DFT results

Formula; Symmetry; observed; Theory; Result
Ni2GeSi3; P4/nmm; -; r²SCAN; "calculated density 5.59 g/cm^3; energy relative to the most stable decomposition products 49 meV/atom; cohesion energy 4.82 eV per atom; electronic density of states at the Fermi level N(EF) 0.32 per eV per atom"
NaSn30MoSe32; Cm; -; r²SCAN+rVV10; "calculated density 6.00 g/cm^3; energy relative to the most stable decomposition products 38 meV/atom; cohesion energy 3.56 eV per atom"
Ba4Hf3O8(O2)2; C2/c; -; r²SCAN+rVV10; "calculated density 7.49 g/cm^3; energy relative to the most stable decomposition products 59 meV/atom; cohesion energy 6.55 eV per atom"
ThCr2Si2-type SmCo2Si2; -; -; r²SCAN; "calculated density 7.23 g/cm^3; energy relative to the most stable decomposition products -82 meV/atom; electronic density of states at the Fermi level N(EF) 0.46 per eV per atom"
Ba1 Cu1 S2 Se1 Tb1; Pnma, orthorhombic; -; HSE; "calculated density 5.78 g/cm^3; energy relative to the most stable decomposition products -3 meV/atom"
Ga1 Nd1 O12 Pb2 Sr1 Ti3; P2_1, monoclinic; -; r²SCAN; "calculated density 7.25 g/cm^3; energy relative to the most stable decomposition products 20 meV/atom"
B24 K1 N6 Sb6 Sc21; P-62m, hexagonal; -; GGA-PBEsol; "calculated density 4.41 g/cm^3; energy relative to the most stable decomposition products 31 meV/atom; electronic density of states at the Fermi level N(EF) 0.27 per eV per atom"
Cl1 Te1 Y1; Pnma, orthorhombic; -; r²SCAN; "calculated density 4.53 g/cm^3; energy relative to the most stable decomposition products 71 meV/atom; cohesion energy 4.60 eV per atom"
TiWN4H2; Pm; -; r²SCAN+rVV10; "calculated density 6.06 g/cm^3; energy relative to the most stable decomposition products 203 meV/atom; cohesion energy 5.33 eV per atom"
Mg5Rh2Pt4Tl; P4/mmm; -; GGA-PBEsol; "calculated density 11.70 g/cm^3; energy relative to the most stable decomposition products 39 meV/atom; electronic density of states at the Fermi level N(EF) 0.26 per eV per atom"
In4SeS3; P3m1; -; r²SCAN+rVV10; "calculated density 4.84 g/cm^3; energy relative to the most stable decomposition products 15 meV/atom; cohesion energy 3.49 eV per atom"
Hg2 Os2 Zr3; P4/mmm, tetragonal; -; r²SCAN; "calculated density 12.83 g/cm^3; energy relative to the most stable decomposition products 33 meV/atom; cohesion energy 5.26 eV per atom; electronic density of states at the Fermi level N(EF) 0.52 per eV per atom"
B3 Ta1 Ti1; Cmcm, orthorhombic; -; GGA-PBEsol; "calculated density 9.14 g/cm^3; energy relative to the most stable decomposition products 15 meV/atom; electronic density of states at the Fermi level N(EF) 0.15 per eV per atom"
Na2 O3 Si1; Cc, monoclinic; Na2 O3 Si1 (orthorhombic, Cmc21): density = 2.61 g/cm³ (293 K); r²SCAN; "calculated density 2.72 g/cm^3; energy relative to the most stable decomposition products 53 meV/atom; cohesion energy 5.06 eV per atom"
N1 Zr1; P6_3/mmc, hexagonal; N1 Zr1 (B1, Fm-3m): density = 7.3 g/cm³ (X-ray); GGA-PBEsol; "calculated density 7.41 g/cm^3; energy relative to the most stable decomposition products -100 meV/atom; electronic density of states at the Fermi level N(EF) 0.13 per eV per atom"
B2 Ir1; Pmmn, orthorhombic; -; r²SCAN; "calculated density 12.43 g/cm^3; energy relative to the most stable decomposition products 59 meV/atom; cohesion energy 6.62 eV per atom; electronic density of states at the Fermi level N(EF) 0.26 per eV per atom"
H2 Mg9 Mo4 N16 O2 W4; P-3m1, trigonal; -; r²SCAN+rVV10; "calculated density 7.70 g/cm^3; energy relative to the most stable decomposition products 35 meV/atom; cohesion energy 5.58 eV per atom"
Mg1 Rb2 Se2; Ibam, orthorhombic; -; r²SCAN+rVV10; "calculated density 3.53 g/cm^3; energy relative to the most stable decomposition products -34 meV/atom; cohesion energy 3.23 eV per atom"
In2Ta3HSe6; P-3c1; -; r²SCAN+rVV10; "calculated density 7.84 g/cm^3; energy relative to the most stable decomposition products 49 meV/atom; cohesion energy 4.81 eV per atom; electronic density of states at the Fermi level N(EF) 0.23 per eV per atom"
K2 Mn1 Pt9 Si5; C2, monoclinic; -; GGA-PBEsol; "calculated density 10.80 g/cm^3; energy relative to the most stable decomposition products 91 meV/atom; electronic density of states at the Fermi level N(EF) 0.26 per eV per atom"
Ga1 Ir4 Si1 Zn2; R-3m, rhombohedral; -; r²SCAN; "calculated density 15.54 g/cm^3; energy relative to the most stable decomposition products 6 meV/atom; cohesion energy 5.33 eV per atom; electronic density of states at the Fermi level N(EF) 0.14 per eV per atom"
Ru4Ga3As3; C222; -; r²SCAN+rVV10; "calculated density 9.16 g/cm^3; cohesion energy 4.85 eV per atom"
Mg1 O1; -; density = 3.58 g/cm³ (magnesia), cohesive energy = 5.2 eV per atom (from formation heats); r²SCAN; "calculated density 3.63 g/cm^3; energy relative to the most stable decomposition products -1584 meV/atom; cohesion energy 5.26 eV per atom"
Mg1 Na1 Sb1; F-43m, cubic; -; r²SCAN+rVV10; "calculated density 3.40 g/cm^3; energy relative to the most stable decomposition products 68 meV/atom; cohesion energy 2.49 eV per atom"
Cu49 Ge6 Tc1; Pmm2, orthorhombic; -; r²SCAN; "calculated density 9.10 g/cm^3; energy relative to the most stable decomposition products 34 meV/atom; cohesion energy 3.91 eV per atom; electronic density of states at the Fermi level N(EF) 0.29 per eV per atom"
O2 Tl1 Y1; R-3m, rhombohedral; -; r²SCAN; "calculated density 7.99 g/cm^3; energy relative to the most stable decomposition products 101 meV/atom; cohesion energy 5.53 eV per atom"
Ba3 Ge1 I2; C2/m, monoclinic; -; r²SCAN; "calculated density 4.56 g/cm^3; energy relative to the most stable decomposition products -38 meV/atom; cohesion energy 3.53 eV per atom"
Al1 Co4 Ni5; Cmmm, orthorhombic; -; r²SCAN; "calculated density 8.54 g/cm^3; energy relative to the most stable decomposition products 28 meV/atom; cohesion energy 4.73 eV per atom; electronic density of states at the Fermi level N(EF) 0.67 per eV per atom"
Sc3Bi2N2; R-3m; -; r²SCAN; "calculated density 7.27 g/cm^3; energy relative to the most stable decomposition products 90 meV/atom; cohesion energy 5.15 eV per atom; electronic density of states at the Fermi level N(EF) 0.20 per eV per atom"
Ta1 Te2; R3m, rhombohedral; Ta1 Te2 (monoclinic, C2/m): density = 9.16 g/cm³; r²SCAN+rVV10; "calculated density 8.75 g/cm^3; energy relative to the most stable decomposition products 21 meV/atom; cohesion energy 4.86 eV per atom"
ordered Mg0.8Cd0.2O; C2/m, monoclinic; -; r²SCAN; "calculated density 4.75 g/cm^3; energy relative to the most stable decomposition products 58 meV/atom; cohesion energy 4.78 eV per atom"
Ag1 Ni1 O2; P2_1/m, monoclinic; -; r²SCAN; "calculated density 6.98 g/cm^3; energy relative to the most stable decomposition products 90 meV/atom; cohesion energy 4.02 eV per atom; electronic density of states at the Fermi level N(EF) 0.07 per eV per atom"